First-principles data

[r2SCAN+rVV10 on rescaled rev-vdW-DF2 geometries] Si substituting for one Rh atom at a depth of 3.7 Å in Rh(100) (remark: the same calculation in rev-vdW-DF2 missed its lab check on pure metals): Si_Rh defect formation energy with chemical potentials from solid Si and solid Rh = -1.19 eV
[r2SCAN+rVV10] (10-10)-cut slab of B4 (wurtzite, P63mc) ZnO with 6 cationic layers and vacuum on both sides, 2×1 lateral supercell (A = 34 Å²), top and bottom surfaces each carrying 3 H2O (remark: not checked against measurements): Δd_1,2/d_bulk (cation layers counted from the surface, average of both surfaces) = 0.3 %, Δd_2,3/d_bulk (cation layers counted from the surface, average of both surfaces) = 0.1 %, Δd_3,4/d_bulk (cation layers counted from the surface, average of both surfaces) = 0.0 %
[r2SCAN ΔSCF on HSE06 geometries] bilayer of a-ZrO2 on top of a-Al2O3, Al atom (bonded to 3 O at 1.82 to 1.98 Å and 1 Al at 2.77 Å; 1.4 Å from the defect's centre; 2.9 Å into the amorphous Al2O3 from the interface) at an O vacancy (charge 0; 3.1 Å into the amorphous Al2O3 from the interface) in a stack (remark: atoms' shifts narrowly missed their lab check; one small model of the interface; includes a wider rearrangement of the stack; the frozen core made Al's shifts 12% off in test molecules): aluminum 2p binding energy minus its average over the interior of the amorphous Al2O3 lacking the defect = -1.06 eV
[r2SCAN meta-GGA] InGaZnO4 quenched into the amorphous state at 270 K ps⁻¹, O atom (bonded to 2 Ga and 2 Zn; 2.70 Å from the defect) at an O vacancy (charge +2; the missing O was bonded to 1 In, 1 Ga and 2 Zn; nearest metals Ga at 2.2 Å, In at 2.4 Å, Zn at 2.7 Å, Zn at 2.9 Å and Ga at 3.3 Å) (remark: such values missed their lab check; a learned potential made the glass): nuclear quadrupole coupling constant C_Q of ¹⁷O = 2.30 MHz, EFG tensor asymmetry = 0.81
[optB86b-vdW on r2SCAN geometries] Ti2CN (space group I4_1/amd, #141), point defect Ru_N, ordered phase of the alloy (remark: not checked against measurements): dissolution energy of Ru with bulk Ru and N2 as reference states = 8.31 eV
[RPBE//rev-vdW-DF2] Cp adsorbed on Mo(110) precovered with 10.7 O per nm², in-plane cell area 1.12 nm² (remark: the same calculation in rev-vdW-DF2 missed its lab check on clean surfaces; the layer has a lower arrangement that the search missed): E_form using CH4 gas and H2 gas as references = 6.28 eV, ΔΔE_ads vs. clean surface (positive = weaker binding) = 0.95 eV
[r2SCAN + one-dimensional multiphonon theory with HSE06 coupling] ordered Hf0.5Zr0.5O2 (space group Pc, #7), point defect Pt_Hf, net spin moment: 1 μB for charge -1, 0 μB for charge -2, metastable defect configuration for charge -2 (remark: the host also self-traps holes; other routes probably dominate; depends on where the coupling is taken; such values missed their lab check badly, and real capture can be far faster): direct MPE hole capture cross section at 300 K (initial charge -2) = 5.5e-17 cm²
[scalar-relativistic Hartree-Fock] isolated Ne⁰–Bi⁰ atom pair, ΔE = E_pair − ΣE_atom, lowest electronic state identified (remark: not checked against measurements; lacks spin-orbit coupling, which matters here): interaction energy ΔE_int at 0.9 Å = 176.5 eV, interaction energy ΔE_int at 1 Å = 114.4 eV, interaction energy ΔE_int at 1.1 Å = 73.38 eV, interaction energy ΔE_int at 1.2 Å = 47.43 eV, interaction energy ΔE_int at 1.3 Å = 31.11 eV, interaction energy ΔE_int at 1.4 Å = 20.83 eV
[ωB97M-V//r2SCAN+rVV10] hydroxylated hexagonal La2O3(0001), with 10.0 OH per nm², reaction O-H* + AlMe2(OiPr) → O-AlMe(OiPr)* + CH4 (first ligand exchange), 1.20 nm² cell (remark: r2SCAN+rVV10 missed its lab check on barriers; a higher saddle may lie on the way): ΔE‡ (from the adsorbed state) = 0.93 eV, energy of the transition state above the separated reactants = -2.02 eV, energy barrier of the reverse surface reaction, from adsorbed products = 1.82 eV
[RPBE//rev-vdW-DF2] SiH3SiH2 adsorbed on the Ru(0001) surface with 2.5 preadsorbed acetylacetonate ligands per nm², 1.59 nm² cell, acac: acetylacetonate (remark: the same calculation in rev-vdW-DF2 missed its lab check on clean surfaces; an adsorbate has partly split): E_form using SiH4 gas and H2 gas as references = -2.54 eV
[scalar-relativistic CCSD(T)] an isolated pair of neutral B and C atoms, lowest electronic state found, relative to the separate atoms (remark: not checked against measurements): interaction energy ΔE_int at 0.6 Å = 59.68 eV, interaction energy ΔE_int at 0.7 Å = 36.54 eV, interaction energy ΔE_int at 0.9 Å = 10.16 eV, interaction energy ΔE_int at 1 Å = 3.849 eV, interaction energy ΔE_int at 1.1 Å = -0.155 eV, interaction energy ΔE_int at 1.2 Å = -2.201 eV
[PBE0-D3(BJ)//ωB97X-D3(BJ)] gas-phase dissociative ionization e⁻ + Me2C=CH2 → CH3C(CH2)2⁺ + H + 2 e⁻, parent molecule: isobutene: thermodynamic threshold (T = 0 K) = 11.54 eV
[r2SCAN+rVV10] Si22C22O33H66 model of organosilicate glass (SiCOH) with a methyl-to-silicon ratio of 1, one Xe atom, TS geometry at one supercell's bottleneck, centred 1.53 Å from the nearest atom of the empty host, with a closest Xe–H contact of 2.87 Å (remark: the glass is a bond-switching model; what the saddle joins is unconfirmed; one of the path's saddles is unconfirmed, so the barrier may be too low; a lower path may be missing; the top is approximate, as no saddle converged): rigid-host harmonic ω_max of the guest = 90 cm^-1, harmonic vibrational frequency of the guest's 2nd highest mode with the glass atoms frozen = 60 cm^-1
[PBEsol ΔSCF on r2SCAN+rVV10 geometries] distorted cubic TaN(100) without adsorbates, surface Ta atom (bonded to 5 N, and to O of the adsorbate; 0.5 Å below the adsorbate-free surface's top heavy atom; one of 2 alike) beside reacted acetylacetone (enol) (split into C5H7O (on Ta) and OH (on Ta)), adsorbate coverage of 0.65 per nm² (remark: its lab check passed, but had no case like this; the thin slab distorts; the surface is metastable, as it has a lower form; the slab is probably too thin, so it may be 0.4 eV off; its calibration, in a metal, may not carry over; other products may be lower): Ta 4f7/2 binding energy (referenced to the Fermi level, calibrated to one measured line) = 23.90 eV
[transition-state theory on ωB97M-V//r2SCAN+rVV10] amorphous SiO2 with 4.1 OH per nm², carrying the product of O-H* + Mo(cht)(CO)3 → O-Mo(CO)3(cht·H)*, H2 adsorbed, 1.45 nm² supercell, gas pressure 10 Pa (remark: not checked against measurements; one patch of a glass that a learned potential made; the slab has a lower form): log10 of the equilibrium fractional coverage by the intact molecule at 250 °C, ignoring reactions = -7.3
[HSE06 on r2SCAN+rVV10 geometries] monolayer SnSe2 on a polar monolayer of α-In2Se3-type In2S3, 1×1 on 1×1 cells, the polar layer strained to fit, the polar layer's dipole away from SnSe2, which lies on its sixfold side (remark: not checked against measurements): calculated bandgap = 1.02 eV
[r2SCAN with a full core hole] a-InGaZnO (In:Ga:Zn = 5:1:3), O atom (neighbours Zn at 1.96 Å (which has 4 O), In at 2.17 Å (6 O), In at 2.26 Å (6 O), In at 2.28 Å (6 O)), pristine structure from quench run 1, 1 eV line broadening, absolute energy scale set by the measured peak of ZnO (remark: such values missed their lab check; a learned potential made the glass): leading-edge position of the O K-edge XAS at σ_abs = 0.25 Mb = 531.82 eV, center of mass of the O K-edge XAS spectrum between 528 and 548 eV = 538.14 eV, oxygen K-edge absorption peak energy (1st of 3 peaks) = 533.7 eV, O K-edge XAS peak position (peak 2 of 3) = 538.7 eV, O K-edge absorption peak energy (3rd of 3 peaks) = 542.6 eV
[r2SCAN-D4//ωB97X-D3(BJ)] e + Hf(SH)3 → SH + Hf(SH)2+ + 2e (dissociative ionization, gas phase) (remark: not checked against measurements): thermodynamic threshold (T = 0 K) = 11.00 eV
[r2SCAN-D4//ωB97X-D3(BJ)] loss of NH3 from GeCl4(NH3) to give GeCl4 in the gas phase (remark: not checked against measurements): BDE at 0 K = 0.17 eV
[transition-state theory on r2SCAN+rVV10] a-Al2O3 (7.2 OH/nm²), reaction O-H* + MoOCl4 → O-MoOCl3* + HCl at a full inhibitor layer of bis(dimethylamino)dimethylsilane (bound by SiMe2(NMe2)2 + H* → SiC4H12N* + C2H7N; 1.8 per nm²), 1.11 nm² supercell, gas pressure 10 Pa (remark: not checked against measurements; from a constrained structure, not a true saddle; one patch of a glass that a learned potential made; the products lie above the transition state; the slab has a lower form; with estimated vibrations): log10 of the reaction probability per surface collision at 400 °C = -0.1
[scalar-relativistic PBE0] isolated N⁰–In⁰ atom pair, ΔE = E_pair − ΣE_atom, lowest electronic state identified (remark: not checked against measurements): interaction energy ΔE_int at 0.15 Å = 11210.6 eV, interaction energy ΔE_int at 0.2 Å = 6540.4 eV, interaction energy ΔE_int at 0.25 Å = 4066.3 eV, interaction energy ΔE_int at 0.3 Å = 2659.6 eV, interaction energy ΔE_int at 0.35 Å = 1828.7 eV, interaction energy ΔE_int at 0.4 Å = 1311.8 eV
[HSE06 hybrid DFT] bixbyite Y2O3, F_O–F_O complex, most favourable atomic arrangement for each defect charge (remark: not checked against measurements): ΔE^f (q = 0, hydrostatic, ΔV/V0 = -1.5%) = 77 meV, ΔE^f (q = 0, hydrostatic, ΔV/V0 = +1.5%) = -79 meV, strain-induced change in formation energy of the defect in charge state 0, most favourable orientation, (001) biaxial strain of -2% = 93 meV, strain-induced change in formation energy of the defect in charge state 0, most favourable orientation, (001) biaxial strain of +2% = -123 meV, formation enthalpy change of the defect in charge state 0 with uniaxial loading along [110] to -1% strain, preferred orientation = 9 meV, formation enthalpy change of the defect in charge state 0 with uniaxial loading along [110] to +1% strain, preferred orientation = -35 meV
[r2SCAN+rVV10] a free-standing (001) film of 10 cation layers cut from rutile (P42/mnm) TiO2, 2×2 cell, with 2 NH3 taken up on each face per 84 Å² cell (remark: not checked against measurements): longitudinal surface stress along the 9.17 Å edge of the surface cell (negative if compressive) = 0.30 N/m, surface stress ⊥ 9.17 Å cell edge (+ tensile, − compressive) = 0.30 N/m, shear surface stress abs(f12) (axis 1 along the 9.17 Å lattice vector) = 0.05 N/m
[r2SCAN meta-GGA] Ir (space group Fm-3m), under a constant hydrostatic pressure of 8 GPa, in tension along [111], other stresses relaxed, stress and strain counted from the hydrostatic state (remark: past the first instability in r2SCAN): lateral strain normal to both the tensile axis and [1-10] at 10% elongation = -1.6 %, lateral strain normal to both the tensile axis and [1-10] at 12.5% elongation = -1.9 %, lateral strain normal to both the tensile axis and [1-10] at 15% elongation = -2.3 %, lateral strain normal to both the tensile axis and [1-10] at 17.5% elongation = -2.6 %, lateral strain normal to both the tensile axis and [1-10] at 20% elongation = -2.9 %, lateral strain normal to both the tensile axis and [1-10] at 22.5% elongation = -3.2 %
[r2SCAN+rVV10] pristine RuAl(110), Br atom (bonded to 2 Ru of the surface) of adsorbed atomic Br, adsorbate coverage of 1.00 per nm²: Br–Ru bond length to the surface = 2.55 Å, Δz above the uppermost heavy atom of the adsorbate-free surface = 2.2 Å
[r2SCAN+rVV10] a-HfO2 (6.7 OH/nm²), (cyclopentadienyl)tris(dimethylamido)hafnium adsorbed on a full inhibitor layer of isopropanol (bound by iPrOH + OH* → C3H7O* + H2O; 5.0 per nm²), A = 1.19 nm² per cell (remark: one patch of a glass that a learned potential made): shortest H···H distance between the molecule and an inhibitor = 2.25 Å, precursor Hf height relative to the top of the undisturbed layer (highest heavy atom) = 2.1 Å, q_Bader of the adsorbed molecule = 0.01 e
[r2SCAN-D4//PBE0-D3(BJ)] the gas-phase reaction V(NtBu)(OiPr)3 → V(NtBu)H(OiPr)2 + Me2CO (remark: not checked against measurements; the saddle lies below the separated products): ΔH‡ (298 K), one step = 179.3 kJ/mol
[RPBE] Si substituting for Al at the coincidence interface of NiAl(110) with bcc Ta(110), one solute per 0.70 nm² of interface, lattice-matched at 2:3 surface cells with a 0° twist, mismatch strain of 0.1% and 0.1% taken up by Ta (remark: not checked against measurements; an idealized interface, with no sites tried inside the Ta): E_seg,min (from a substitutional site in bulk NiAl, negative if bound) = -0.30 eV
[DFT-LDA] Ti-doped monoclinic Hf0.5Zr0.5O2 (P21/c) with 37.5% of cation sites substituted, cell and ions relaxed to zero stress, single Ti12Hf10Zr10O64 SQS cell: tr(ε^S)/3 (static, relative) = 23.7, lowest principal low-frequency permittivity at constant strain, electronic plus ionic = 17.7, intermediate principal clamped static permittivity ε^S = 24.6, maximum principal static dielectric constant, strain-clamped = 28.7
[HSE06 hybrid DFT] 4H-SiC, point defect Se_C, h configuration on the C sublattice, M(q = +2) = 0 μ_B, M(q = +1) = 1 μ_B: generalised configuration coordinate offset ΔQ between the +2 and +1 charge states = 1.43 amu^½ Å, maximum atomic displacement between charge states +2 and +1 = 0.20 Å
[HSE06 on r2SCAN geometries] amorphous In-Zn-O with In:Zn = 2:1, O atom (bonded to 3 In and 1 Zn at 1.92 to 2.23 Å), quenched sample no. 2, free of defects (remark: such values missed their lab check; a learned potential made the glass): nuclear quadrupole coupling constant C_Q of ¹⁷O = -2.11 MHz
[harmonic transition-state theory on rev-vdW-DF2] reaction Ti(N(CH3)2)* → Ti(CH3NCH2)* + H* on Al-terminated Al3Ti(110) (remark: this method missed its lab check on barriers; the barrier may be too low, as DFT didn't follow the whole path): base-10 logarithm of the per-site reverse rate constant in s⁻¹ at 300 °C and unit coverages = 8.9